[PBEsol] diffusion of the interstitial N along the coincidence interface of tetragonal WSi2(110) with N-terminated TiN(111), matched at 4:9 surface cells, rotated by 0.2°, TiN strained by 1.2% and 0.4% (remark: the same calculation in r2SCAN missed its lab check; an idealized interface; some host atoms leave their sites in the lowest form): energy of the defect at the boundary minus that of the same defect in bulk WSi2 = -3.33 eV